First-principles data

## an O vacancy near the interface of HfO2 on GaAs(110), 5.4 Å into the amorphous HfO2 from interface 1, the upper (110) face of GaAs against HfO2, at a site bonded to 3 Hf
r2SCAN meta-GGA results
remark: one site in one model; the glass itself may hold the carrier; not converged with the cell's size; a lower structure may be missing; the same calculation in HSE06 missed its lab check
+2/0 trap level above the GaAs valence band edge: 0.84 eV

## normal As–As bond plus one extra F atom near the interface of Al₂O₃ with As-terminated GaAs(001), 1.0 Å into the GaAs from its upper (001) interface with Al₂O₃, arsenic-terminated (interface 1)
TASK results
remark: one site in one model; one charge is only metastable; the passivant doesn't stay bonded at the defect; the defect moves or rebonds away from this site; the same calculation in HSE06 missed its lab check
+1/0 trap level above the GaAs valence band edge: -1.06 eV

## vacant P site near the interface of pseudomorphic In₀.₅Ga₀.₅P on GaAs(001), d_int = 3.5 Å in In₀.₅Ga₀.₅P (interface #1), 1NN shell: 2 Ga, 2 In
r2SCAN meta-GGA results
remark: one site in one model; one charge is only metastable; includes a wider rearrangement of the stack; not converged with the cell's size; the same calculation in HSE06 missed its lab check
-1/-3 trap level above the GaAs valence band edge: 1.06 eV
-2/-3 trap level above the GaAs valence band edge: 1.06 eV